First-principles data

Bi2 O5 Te1 in Aem2, no. 39 by r²SCAN+rVV10 -> exfoliation energy 39.23 meV/Å²
GdB in R-3m by r²SCAN+rVV10 -> exfoliation energy 113.63 meV/Å²
Se1 Te1 W1 in C2/m, no. 12 by r²SCAN+D4 -> exfoliation energy 18.5 meV/Å², depth of a free layer's highest filled level below the vacuum's 4.694 eV, net moment of a free layer 0 μB per nm², theoretical excess of a free layer's band gap over the crystal's 0.00 eV, step in the vacuum level across a free layer 0.00 eV
Si2Se in Cmcm, orbitals: Se Si by r²SCAN+rVV10 -> exfoliation energy 18.1 meV/Å², share of Se s at the top of a free layer's filled states 0.00 %, share of Se p at the top of a free layer's filled states 54 %, share of Si s at the top of a free layer's filled states 0.00 %, share of Si p at the top of a free layer's filled states 42 %, share of Se s at the bottom of a free layer's empty states 6 %
As1 Sb2 Te2 in C2/m, no. 12 by r²SCAN+D4 -> exfoliation energy 26.2 meV/Å²
As1 In1 Te3 in P2_1/m, no. 11 by r²SCAN+rVV10 -> exfoliation energy 20.1 meV/Å²
Nb3 Te2 in I4/mmm, no. 139 by r²SCAN+D4 -> exfoliation energy 22.42 meV/Å²
ZnTe in P4/nmm by r²SCAN+D4 -> exfoliation energy 13.9 meV/Å², exfoliation energy without the dispersion term 3.86 meV/Å²